1. cesium copper thallium fluoride (Cs2CuTlF6) [No. 225]: AM05 net magnetic moment μ 0.1 Bohr magnetons per atom
2. Sm2O2Se [No. 164]: r²SCAN net magnetic moment μ 2.0 Bohr magnetons per atom
3. intermetallic Mn2FePtNi2 [No. 156]: WC net magnetic moment μ 1.9 Bohr magnetons per atom
4. La2MnIr3As4 [P-4m2]: r²SCAN net magnetic moment μ 0.4 Bohr magnetons per atom
5. sodium iron ruthenium selenide (Na2FeRuSe6) [No. 148]: r²SCAN+SOC net magnetic moment μ 0.3 Bohr magnetons per atom
6. manganese iridium germanide (MnIr2Ge) [No. 225]: TM net magnetic moment μ 1.2 Bohr magnetons per atom
7. AgFeBr2I2 [C2]: HSE net magnetic moment μ 0.0 Bohr magnetons per atom
8. osmium thallium bromide (OsTlBr6) [No. 166], -1.5% uniaxial strain along [11-20]: r²SCAN net magnetic moment μ 0.0 Bohr magnetons per atom
9. gadolinium molybdenum oxide (Gd2MoO6) [No. 121]: mBEEF net magnetic moment μ 1.6 Bohr magnetons per atom
10. intermetallic Mn4ZrFe5 [No. 123], at 6 GPa: PBEsol+SOC net magnetic moment μ 1.3 Bohr magnetons per atom
11. barium strontium iron sulfide (Ba3SrFe2S9) [No. 156]: r²SCAN+SOC (remark: not the ground state) net magnetic moment μ 0.0 Bohr magnetons per atom
12. intermetallic Fe2Pt5Zn [No. 139], spins alternating (100) planes: PBEsol+SOC net magnetic moment μ 0.0 Bohr magnetons per atom
13. strontium iron bismuth oxide (SrFeBi2O6) [No. 146], +2% uniaxial strain along [0001]: MS1 net magnetic moment μ 0.4 Bohr magnetons per atom
14. intermetallic MnFe8Pd3 [No. 47]: MS1 net magnetic moment μ 2.3 Bohr magnetons per atom
15. Ba2CuSi2O7 [No. 113]: r²SCAN+rVV10 net magnetic moment μ 0.1 Bohr magnetons per atom
16. Sr3IrO6 [Fm-3m]: r²SCAN-L net magnetic moment μ 0.3 Bohr magnetons per atom
17. CuS2C2O6F6 [No. 2]: mBEEF net magnetic moment μ 0.1 Bohr magnetons per atom
18. strontium osmium fluoride (SrOsF6) [No. 148]: GGA-PBEsol net magnetic moment μ 0.2 Bohr magnetons per atom
19. strontium nickel fluoride (SrNiF4) [No. 63]: HSE net magnetic moment μ 0.3 Bohr magnetons per atom
20. manganese germanide (Mn3Ge) [No. 194], at 12 GPa: GGA-PBEsol net magnetic moment μ 1.0 Bohr magnetons per atom; vs lab value: Mn3Ge (D0_22, I4/mmm) at ambient pressure: saturation moment per atom = 0.23 μB (298 K, composition Mn3.4Ge)
21. cesium scandium manganese iodide (CsScMnI6) [No. 149], -1.5% biaxial strain in the (0001) plane: WC net magnetic moment μ 0.6 Bohr magnetons per atom
22. beryllium manganese sulfide (BeMnS2) [No. 122], at 4.5 GPa: r²SCAN net magnetic moment μ 0.0 Bohr magnetons per atom
23. SrPdFeAs2 [F222]: MS-B86bl net magnetic moment μ 0.0 Bohr magnetons per atom
24. manganese ruthenium silicide (MnRu4Si3) [No. 139]: HSE net magnetic moment μ 0.0 Bohr magnetons per atom
25. lutetium chromium oxide (LuCrO4) [No. 141], spins alternating (001) planes: optPBE-vdW net magnetic moment μ 0.0 Bohr magnetons per atom
26. intermetallic UAl3 [No. 221]: PBEsol+SOC (remark: not the ground state) net magnetic moment μ 0.4 Bohr magnetons per atom
27. intermetallic MnFe2Pt2Pd5 [No. 123], on the lattice of MnFe2Pt2Ni5: GGA-PBEsol net magnetic moment μ 0.8 Bohr magnetons per atom
28. intermetallic CoPt2 [No. 139], +2% biaxial strain in the (001) plane: GGA-PBEsol net magnetic moment μ 0.9 Bohr magnetons per atom
29. NiO [I4/mmm], spins up-up-down: r²SCAN+rVV10 net magnetic moment μ 0.3 Bohr magnetons per atom
30. VZrS2Se2 [No. 164], at 2 GPa: LDA (VWN) net magnetic moment μ 0.1 Bohr magnetons per atom
31. Sc2MnTeO8 [Cmmm], spins alternating (110) planes: HSE net magnetic moment μ 0.0 Bohr magnetons per atom
32. intermetallic Hf3Co2Cu2 [No. 139], at 3 GPa: r²SCAN (remark: doubtful: two programs disagree under PBEsol) net magnetic moment μ 0.3 Bohr magnetons per atom